Calculated properties

[harmonic transition-state theory on r2SCAN+rVV10//rev-vdW-DF2] the reaction CH2CCH2* → CH2CCH* + H* on Mo/N-terminated β-Mo2N(001) (remark: the same calculation in rev-vdW-DF2 missed its lab check on barriers): log10 of the rate constant of the forward reaction in s⁻¹ at 200 °C = 8.3, log10 of the rate constant of the forward reaction in s⁻¹ at 300 °C = 9.2, log10 of the rate constant of the forward reaction in s⁻¹ at 400 °C = 9.8, log10 of the reverse rate constant in s⁻¹ at 300 °C, per site at unit coverages = 7.9, log₁₀ of the surface reaction probability per collision from the gas phase at 300 °C = 0.0
[r2SCAN meta-GGA] amorphous In-Ga-Zn oxide (In:Ga:Zn = 2:1:3), O atom (bonded to 2 In and 1 Ga; 2.88 Å from the defect) at an O vacancy holding one H (charge +1; as H on metal; the missing O was bonded to 1 In, 1 Ga and 2 Zn; nearest metals Ga at 1.8 Å, Zn at 2.0 Å, Zn at 2.4 Å, In at 2.6 Å and Zn at 3.5 Å) (remark: not checked against measurements; a learned potential made the glass; without the cell's charged background, about 0.2 eV higher per unit of positive charge; with the core hole its sign may differ): O 1s XPS binding energy shift (initial-state approximation) referenced to the mean of all O sites in the defect-free film = 0.31 eV, change in the atom's initial-state O 1s binding energy on introducing the defect = 0.08 eV
[ωB97M-V/C-PCM//B3LYP-D4] acid attack by aqueous H3O⁺ on the silicon nitride model cluster Si(NHSiH3)2(OH)-NHSiH3 with hydrolysis of its Si–N bond, associative pathway, 3 additional explicit waters, etchant concentration 1 mol/L (remark: this method missed its lab check; ωB97M-V's Si-N barriers are far below those from measured etch rates): activation free energy at 25 °C (largest rise from the reactants or any earlier minimum) = 42.9 kJ/mol, log10 of the pseudo-first-order Eyring rate constant per bond in s⁻¹ at 25 °C and 1 mol/L etchant = 5.3
[scalar-relativistic r2SCAN] an isolated pair of neutral Rb and Ta atoms, lowest electronic state found, spin-unrestricted: total spin squared ⟨S²⟩ at an interatomic distance of 0.35 Å = 2.01, total spin squared ⟨S²⟩ at an interatomic distance of 0.4 Å = 2.01, total spin squared ⟨S²⟩ at an interatomic distance of 0.45 Å = 2.01, total spin squared ⟨S²⟩ at an interatomic distance of 0.5 Å = 2.10, total spin squared ⟨S²⟩ at an interatomic distance of 0.6 Å = 2.04, total spin squared ⟨S²⟩ at an interatomic distance of 0.7 Å = 2.02
[PBEsol + Boltzmann transport with a constant mean free path] intermetallic Ca5Ir [Pnma], r2SCAN-optimized geometry with lattice parameters c < a < b (remark: the same calculation in r2SCAN missed its lab check): Hall carrier density at 295 K from the absolute value of the average Hall coefficient = 0.975 ×10²² cm⁻³, Hall mobility per nm of mean free path at 295 K = 2.05 cm2/V·s
[r2SCAN meta-GGA] bixbyite In2O3 [Ia-3], Nb on In's site, in its lowest form at each charge (remark: not checked against measurements): minimum eigenvalue of the elastic dipole tensor P(q = +2), electron chemical potential at the VBM (positive for a defect that expands the host) = -2.1 eV, median eigenvalue of Pij for q = +2 and EF = Ev (positive = lattice expansion) = -1.8 eV, maximum principal elastic dipole, charge +2, EF − E_VBM = 0 (positive for expansion) = -0.9 eV
[CCSD(T)//ωB97X-D3(BJ)] gaseous CF3SO3H, name: trifluoromethanesulfonic acid: vertical ionization potential = 12.85 eV, adiabatic ionization potential = 11.65 eV
[RPBE//rev-vdW-DF2] Rh(111) with adsorbed cyclo-CH2CH2CH2CH2CH2CH2CH2CH2 (remark: the same calculation in rev-vdW-DF2 missed its lab check): chemisorption or physisorption energy (negative if bound) = 0.51 eV, formation energy referenced to gas-phase CH4 and H2 = 7.30 eV
[harmonic transition-state theory on r2SCAN+rVV10//rev-vdW-DF2] cleavage of a bond to Cl in SiCl3N(C(CH3)(NCH3))(CH3)* forming SiCl2N(C(CH3)(NCH3))(CH3)* and Cl* on δ-Ni2Si(100) with Ni termination (lattice constants b < a < c) (remark: the same calculation in rev-vdW-DF2 missed its lab check on barriers; a lower, chelated state may have been missed; DFT didn't follow the whole path): log10 of the rate constant of the forward reaction in s⁻¹ at 200 °C = 8.3, log10 of the rate constant of the forward reaction in s⁻¹ at 300 °C = 8.8, log10 of the rate constant of the forward reaction in s⁻¹ at 400 °C = 9.3
[HSE06 hybrid DFT] O vacancy close to the Si(001)/HfO2 interface, 1.0 Å into the amorphous HfO2 from interface 2, the lower (001) face of Si against HfO2, at a site bonded to 1 Hf + 1 Si (remark: one site in one model): spin-only total magnetic moment of the supercell, charge state +2 = 0.00 μ_B, shortest Si-Hf internuclear distance across the vacancy with the defect in charge state +2 = 4.10 angstrom
[HSE06 hybrid DFT] interstitial H near the interface of amorphous HfO2 on amorphous In3GaZn2O8, 0.8 Å into the amorphous In3GaZn2O8 from interface 2, bonded to 1 O at charge +1, bonded to 1 In at charge -1 (remark: one site in one model; shallow levels aren't counted): thermodynamically stable charge state for all Fermi levels in the gap of amorphous In3GaZn2O8 = 1 e
[RPBE//r2SCAN+rVV10] S/RuAl(110) with 4.0 S atoms nm⁻² adsorbed on the originally clean surface, reaction H2S(g) → S(surface) + H2(g), 1.00 nm² slab cell (remark: r2SCAN+rVV10 missed its lab check; r2SCAN+rVV10's magnetism here may be an artefact): mean ΔE_rxn from zero up to this coverage = -1.74 eV